DFT results

When a missing Si atom near the interface of SiO2 with Si(001) (model 3) (site bonded to 2 O + 2 Si, 0.6 Å into Si from interface 2) is calculated with TASK (remark: one site in one model; shallow levels aren't counted; includes a wider rearrangement of the stack), the thermodynamically stable charge state across the entire band gap of Si is 0.00 e.